Simulation summary

* anatase TiO2 (I41/amd), Cu on Ti's site, charge +1, spin 2, about Cs symmetry, nucleus: Ti with 6 O at 1.84 to 2.28 Å, 3.32 Å from the atom with the most spin: PBEsol on HSE06 geometries (remark: hardly checked against measurements for such a metal; a lower, rearranged state exists) isotropic HFCC of titanium-47 1.48 MHz, titanium-47 axial hyperfine parameter b, defined by A∥ = a + 2b 0.06 MHz